## IrCo8 intermetallic (I4/mmm, #139), external pressure of 12 GPa
r²SCAN-L results
net spin moment: 1.5 μB per atom

## SiGe4 (R-3m, #166)
Tersoff (force field) results
cell volume per atom: 22 Å^3/atom

## Sr4Hf3RuO12 (strontium hafnium ruthenium oxide) (P4/mmm, #123)
BEEF-vdW results
remark: doubtful: it includes the strain energy of another functional's geometry
E_f: -3.0 eV per atom

## Zr2SiC (P63/mmc, #194)
PET-MAD-S 1.6 (machine-learned potential) results
cell volume per atom: 16 Å^3/atom